* amorphous SiO2 with 4.1 F per nm², C atom (in C2H4O; bonded to H, O and C, and to O of the surface) of reacted MeCHO (inserted into a surface Si-O bond), coverage 0.69 per nm²: r2SCAN+rVV10 (remark: one small patch, and a learned potential made the glass; the surface is metastable, as it has a lower form; other products may be lower) bond length C-H 1.10 Å, bond length C-O 1.41 Å, bond length C-C 1.51 Å, bond length C-O (to the surface) 1.41 Å, height above the adsorbate-free surface's top heavy atom -0.9 Å
* Ru(0001) (clean surface), C atom (in C9H15Pt; bonded to H, 2 C and Pt, and to Ru of the surface; C-C 1.46 to 1.48 Å, C-Pt 2.42 Å, C-surface Ru 2.24 Å; one of 2 alike) of the adsorbed product of the step Pt(MeCp)Me3 → C9H15Pt* + H* (Pt(MeCp)Me3 dissociates at a C-H bond of the ring's methyl), surface concentration Γ = 0.99 nm⁻²: r2SCAN+rVV10 (remark: the product may have lower forms) bond length C-H 1.08 Å, height above the adsorbate-free surface's top heavy atom 2.2 Å
* Mo(110), with half a layer of O in threefold hollows (2×1), C atom (bonded to 2 H and 2 C; C-C 1.52 Å; one of 3 alike) of intact adsorbed HexSH, coverage 0.89 per nm²: r2SCAN+rVV10 (remark: at best metastable, as a reacted form is lower) bond length C-H 1.10 Å, height above the adsorbate-free surface's top heavy atom 2.6 Å
* gaseous hexane, C atom (bonded to 2 H and 2 C; the higher in binding energy of 2 such; one of 2 alike), single molecule in vacuum: r2SCAN+rVV10 bond length C-H 1.10 Å, bond length C-C 1.52 Å
* HfO$_{2}$(-111) (monoclinic, hydroxylated, 2.3 terminal OH nm⁻² + 2.3 bridging OH nm⁻²), C atom (bonded to 2 H, C and I) of intact adsorbed EtI, surface concentration Γ = 0.76 nm⁻²: r2SCAN+rVV10 bond length C-H 1.09 Å, bond length C-C 1.50 Å, bond length C-I 2.18 Å, height above the adsorbate-free surface's top heavy atom 1.9 Å
* (0001)-oriented α-Al$_{2}$O$_{3}$ with its surface hydroxylated to 15.3 bridging OH per nm², C atom (bonded to H and 2 C; one of 5 alike) of intact adsorbed MgCp2, surface concentration Γ = 0.73 nm⁻²: r2SCAN+rVV10 (remark: partly dissociated, with a bond stretched by over 18%) bond length C-H 1.08 Å, shortest bond length C-C 1.39 Å, longest bond length C-C 1.43 Å, height above the adsorbate-free surface's top heavy atom 2.8 Å
* bare NiSi(010), in the setting Pnma, whose b is the shortest axis, C atom (bonded to H and 2 C, and to Si of the surface; one of 3 alike) of intact adsorbed benzene, coverage 0.89 per nm²: r2SCAN+rVV10 (remark: the thin slab distorts; the surface is metastable, as it has a lower form) bond length C-H 1.09 Å, shortest bond length C-C 1.42 Å, longest bond length C-C 1.50 Å, bond length C-Si (to the surface) 2.06 Å, height above the adsorbate-free surface's top heavy atom 2.0 Å
* bare CoSi2(111), ending in a Si-Co-Si trilayer, C atom (in C3H5O; bonded to 2 H and 2 C) of reacted EtCOOH (split into C3H5O (on Co and Si) and OH (on Si)), coverage 0.91 per nm²: r2SCAN+rVV10 (remark: other products may be lower) bond length C-H 1.09 Å, shortest bond length C-C 1.50 Å, longest bond length C-C 1.53 Å, height above the adsorbate-free surface's top heavy atom 2.6 Å
* carbon (Fd-3m), H–C defect pair (H$_{\mathrm{i}}$–C$_{\mathrm{i}}$), defect charge -1, Cs point symmetry: HSE06 at r2SCAN's lattice bond length C-H (at the defect) 1.014 Å
* dimerized Si(100) (2×1) with a monolayer of H, one on each dimer atom, C atom (in C5H6F3O2; bonded to H and 2 C) of reacted trifluoroacetylacetone (enol) (turned into C5H6F3O2 (with H from the slab, on Si)), surface concentration Γ = 0.85 nm⁻²: r2SCAN+rVV10 (remark: other products may be lower) bond length C-H 1.08 Å, shortest bond length C-C 1.34 Å, longest bond length C-C 1.49 Å, height above the adsorbate-free surface's top heavy atom 3.6 Å
* Cu(111) (clean surface), C atom (bonded to 2 H, C and I) of intact adsorbed EtI, surface concentration Γ = 1.14 nm⁻²: r2SCAN+rVV10 bond length C-H 1.09 Å, bond length C-C 1.50 Å, bond length C-I 2.23 Å, height above the adsorbate-free surface's top heavy atom 3.4 Å
* bare W(110), C atom (bonded to 2 H, O and C) of intact adsorbed BuOH, coverage 0.88 per nm²: r2SCAN+rVV10 bond length C-H 1.09 Å, bond length C-O 1.46 Å, bond length C-C 1.51 Å, height above the adsorbate-free surface's top heavy atom 3.3 Å
* gaseous 1-methylcyclopentadiene (MeCpH), C atom (bonded to H and 2 C; C-C 1.35 to 1.46 Å; the lower in binding energy of 2 such), single molecule in vacuum: r2SCAN+rVV10 bond length C-H 1.08 Å
* Co(0001) (clean surface), C atom (in C2H5; bonded to 2 H and C, and to 3 Co of the surface) of reacted AlEt3 (split into C4H10Al (on Co) and C2H5 (on Co)), surface concentration Γ = 1.19 nm⁻²: r2SCAN+rVV10 (remark: other products may be lower) bond length C-H 1.11 Å, bond length C-C 1.53 Å, shortest bond length C-Co (to the surface) 2.16 Å, longest bond length C-Co (to the surface) 2.19 Å, height above the adsorbate-free surface's top heavy atom 1.7 Å
* clean amorphous InGaZnO$_{4}$ surface, C atom (bonded to 3 H and Si; one of 3 alike) of intact adsorbed SiHMe3, surface concentration Γ = 0.86 nm⁻²: r2SCAN+rVV10 (remark: one small patch, and a learned potential made the glass; at best metastable, as a reacted form is lower) bond length C-H 1.09 Å, bond length C-Si 1.86 Å, height above the adsorbate-free surface's top heavy atom 1.8 Å
* hydroxylated MgO(111) substrate with 13.1 × 10¹⁴ bridging OH groups/cm², C atom (in C6H6N; bonded to H and 2 C; one of 5 alike) of the adsorbed product of the step OH* + aniline → NHPh* + H2O, surface concentration Γ = 1.09 nm⁻²: r2SCAN+rVV10 (remark: the product may have lower forms) bond length C-H 1.09 Å, shortest bond length C-C 1.38 Å, longest bond length C-C 1.42 Å, height above the adsorbate-free surface's top heavy atom 2.6 Å
* NH$_{2}$- and NH-covered beta-phase Si$_{3}$N$_{4}$(0001) (6.0 and 6.0 per nm², respectively), C atom (in C4H11NSi; bonded to H, N and C) of the adsorbed product of the step N-SiH2(NEt2)* + H → N-SiH2(NEtCHMe)* + H2 (earlier: SiH2(NEt2)2 binds at N-H and loses NEt2 as HNEt2), surface concentration Γ = 0.67 nm⁻²: r2SCAN+rVV10 (remark: the product may have lower forms) bond length C-H 1.08 Å, bond length C-N 1.40 Å, bond length C-C 1.49 Å, height above the adsorbate-free surface's top heavy atom 3.1 Å
* bare RuAl(110) surface, C atom (bonded to 3 H and Si; one of 4 alike) of intact adsorbed SiMe4, surface concentration Γ = 1.00 nm⁻²: r2SCAN+rVV10 bond length C-H 1.09 Å, bond length C-Si 1.87 Å, height above the adsorbate-free surface's top heavy atom 5.7 Å